* monoclinic Ag2ThBa2Se5 (C2/m, #12): HSE06 lattice parameter a 14.47 Å, b 4.392 Å, lattice parameter c 10.44 Å, ρ 6.334 g cm⁻³, ⟨dNN⟩ 2.810 Å, conventional-cell β 117.9 deg